orthorhombic Ga7Au4Y3 (space group Immm), (123) slab by the study of adsorption in HSE06+D4 (starting from r2SCAN's structures) => adsorption energy of H by HSE06+D4 -0.41 eV, adsorption energy of CO by HSE06+D4 -0.91 eV, adsorption energy of H less that of CO by HSE06+D4 0.50 eV
ZrWSi (space group Pnma) by r2SCAN => spin polarisation of the current, negative for the minority spin 0.00 %, lowest plasma frequency of any direction 2.70 eV, highest plasma frequency of any direction 3.59 eV, resistivity times mean free path 21.8 10⁻¹⁶ Ω m², resistivity times mean free path, along the best axis 17.0 10⁻¹⁶ Ω m², resistivity times mean free path, along the worst axis 28.8 10⁻¹⁶ Ω m²
tetragonal ZrScN2 (space group P4/mmm) by r2SCAN => share of the equilibrium shape on {001} 32.5 %
Ba2MnRuO6 (space group R-3m) by HSE06 (remark: the magnetic order is undecided) => net magnetic moment 0.10 μB per atom